DFT results

orthorhombic intermetallic MgAl2 (#63), (100) surface, thickness t = 4.2 Å
functional: DFT-PBE
E_surf: 0.84 J/m²

InAlSb2 (P3m1), (11-20) surface, 11.2 Å film
functional: DFT-PBEsol
E_surf: 0.45 J/m²

cubic NbFeCoSi (niobium iron cobalt silicide) (#216), (110) surface, thickness t = 6.2 Å
functional: DFT-PBEsol
E_surf: 2.18 J/m²

tetragonal MoGe2, (001) surface, thickness t = 4.1 Å
functional: PBE+rVV10L
remark: doubtful: it includes the strain energy of another functional's geometry
E_surf: 1.62 J/m²

rhombohedral Zn3Cd2S3Se2 (#160), (11-20) surface, thickness t = 7.9 Å
functional: DFT-PBEsol
remark: doubtful: it includes the strain energy of another functional's geometry
E_surf: 0.32 J/m²

orthorhombic intermetallic WMo2 (#65), (010) surface, thickness t = 13.3 Å
functional: PET-OMAD-S (machine-learned potential)
E_surf: 3.25 J/m²

hexagonal YLuO3 (yttrium lutetium oxide) (#194), (11-20) surface, thickness t = 3.6 Å
functional: DFT-PBEsol
E_surf: 1.08 J/m²

tetragonal LiGaO2 (lithium gallium oxide) (#141), (001) surface, thickness t = 10.7 Å
functional: DFT-r2SCAN
remark: doubtful: it includes the strain energy of another functional's geometry
E_surf: 1.25 J/m²